β-yttrium sulfofluoride | BSE on r2SCAN | linear dichroism in S K-edge XAS: 0.09 Mb | E_CBM − E_peak for the first S K-edge XANES peak (BSE): -2.6 eV
Hg2CuBS4 (space group No. 82) | BSE on r2SCAN | linear dichroism in S K-edge XAS: 0.03 Mb | E_CBM − E_peak for the first S K-edge XANES peak (BSE): -0.9 eV
HfBa2S4 (space group No. 139) | BSE on r2SCAN | linear dichroism in S K-edge XAS: 0.08 Mb | E_CBM − E_peak for the first S K-edge XANES peak (BSE): -1.1 eV
Bi3AsS3 (space group No. 11) | BSE on r2SCAN | linear dichroism in S K-edge XAS: 0.19 Mb | E_CBM − E_peak for the first S K-edge XANES peak (BSE): -1.8 eV